DFT results

Q: What does DD-RSH-CAM give for F_i in hexagonal lanthanum(III) oxide (remark: the guest may have taken a host atom's site)?
A: The distance from the F atom to its nearest neighbour, O (charge +3) is 2.48 Å, the distance from the F atom to its nearest neighbour, O (charge +2) is 2.47 Å and the distance from the F atom to its nearest neighbour, La (charge +1) is 2.45 Å.